Calculated properties

When Ca/Ge co-doped rocksalt GaN with 25% Ca and 25% Ge on the cation sites (zero pressure, one Ga₂₄Ca₁₂Ge₁₂N₄₈ SQS) is calculated with r2SCAN+rVV10, the average effective coordination number of N is 3.8 and the average first-shell bond length of N is 2.039 Å.

We ran r2SCAN+rVV10 on Sr/Ge co-substituted GaN in the layered hexagonal phase, kept flat, with cation-site fractions of 8.33% and 8.33%, respectively (zero pressure, one Ga₄₀Sr₄Ge₄N₄₈ SQS) and found that its average effective coordination number of N is 3.5 and its average first-shell bond length of N is 1.968 Å.

When layered hexagonal (held flat) AlN with Ca on 16.7% of the cation sites and Zr on 16.7% of the cation sites (clamped to the wurtzite phase's (0001) plane at +1% biaxial strain, one quasi-random Al32Ca8Zr8N48 cell) is calculated with r2SCAN+rVV10, the average effective coordination number of N is 3.4 and the average first-shell bond length of N is 1.928 Å.

We ran r2SCAN+rVV10 on layered hexagonal (held flat) AlN with Ca on 16.7% of the cation sites and Hf on 16.7% of the cation sites (clamped to the wurtzite phase's (0001) plane at -1% biaxial strain, one quasi-random Al32Ca8Hf8N48 cell) and found that its average effective coordination number of N is 3.1 and its average first-shell bond length of N is 1.887 Å.

We ran r2SCAN+rVV10 on antipolar orthorhombic Hf₀.₅Zr₀.₅O₂ (Pbca) with 3.12% N substitution on the anion sublattice and 1.56% compensating vacancies on the O sublattice (coherent with the (001) plane of the polar phase at -2% biaxial strain, in its own most stable orientation, one SQS supercell (Hf₁₆Zr₁₆O₆₁N₂)) and found that its average effective coordination number of N is 3.8 and its average first-shell bond length of N is 2.124 Å.

When Mg/Ge co-substituted AlN in the layered hexagonal phase, kept flat, with cation-site fractions of 25% and 25%, respectively (zero pressure, one Al₂₄Mg₁₂Ge₁₂N₄₈ SQS) is calculated with r2SCAN+rVV10, the average effective coordination number of N is 4.3 and the average first-shell bond length of N is 1.965 Å.

When Mg/Ge co-doped zinc-blende AlN (8.33% Mg and 8.33% Ge, as fractions of cation sites) (zero pressure, one Al₄₀Mg₄Ge₄N₄₈ SQS) is calculated with r2SCAN+rVV10, the average effective coordination number of N is 3.9 and the average first-shell bond length of N is 1.897 Å.

We ran r2SCAN+rVV10 on layered hexagonal (held flat) AlN with Sr on 12.5% of the cation sites and Ge on 12.5% of the cation sites (stress-free, one quasi-random Al36Sr6Ge6N48 cell) and found that its average effective coordination number of N is 3.8 and its average first-shell bond length of N is 1.953 Å.

We ran r2SCAN+rVV10 on Mg/Sn co-substituted GaN in the layered hexagonal phase, kept flat, with cation-site fractions of 4.17% and 4.17%, respectively (zero pressure, one Ga₄₄Mg₂Sn₂N₄₈ SQS) and found that its average effective coordination number of N is 3.6 and its average first-shell bond length of N is 1.950 Å.

When Be/Sn co-doped rocksalt AlN with 16.7% Be and 16.7% Sn on the cation sites (zero pressure, one Al₃₂Be₈Sn₈N₄₈ SQS) is calculated with r2SCAN+rVV10, the average effective coordination number of N is 5.0 and the average first-shell bond length of N is 1.996 Å.

We ran r2SCAN+rVV10 on rs-Al₀.₆₇Sc₀.₃₃N doped with 8.33 cation% Zn and 8.33 anion% O (zero pressure, one Al₂₈Sc₁₆Zn₄N₄₄O₄ SQS) and found that its average effective coordination number of N is 5.7, its average first-shell bond length of N is 2.096 Å, its average effective coordination number of O is 4.6 and its average first-shell bond length of O is 2.080 Å.